Computed values

compound & symmetry & case & method & remark & result & measured \\
\hline
cubic BP & - & Sn-on-P substitution & DD-RSH-CAM & - & minimum Sn–B interatomic distance in charge state -1 2.15 Å; distance of the Sn atom from the lattice site, charge -1 0.01 Å & - \\
Ni$_5$Al$_3$ & Cmmm, No. 65 & (111)-oriented top face, current direction [1$\bar{1}$0], single-crystalline, specularity p = 0, a axis shorter than b & r²SCAN + a Boltzmann size-effect model & not checked against measurements; its bulk resistivity comes from a calculation that missed its lab check & thin-film resistivity at 295 K and 5 nm thickness 29.3 μΩ cm; thin-film resistivity at 295 K and 10 nm thickness 22.4 μΩ cm; thin-film resistivity at 295 K and 20 nm thickness 18.7 μΩ cm & - \\
rutile-phase TiO$_2$ containing 2 Al in place of Ti and 1 vacant O site per 16 formula units & - & lowest arrangement found, (101) film strained 50% of the way to the lattice of RuO2, space group P1 & DFT-PBEsol & not checked against measurements; the rutile cell can't hold a distortion that may lower it; for one orientation of the dopants & calculated bandgap 1.99 eV & - \\
YNi$_2$Ge$_2$ & I4/mmm, No. 139 & - & RPBE & - & a-axis lattice constant 4.1058 Å; c-axis lattice parameter 9.9174 Å & a = 4.042, c = 9.776 Å (ThCr2Si2 type) \\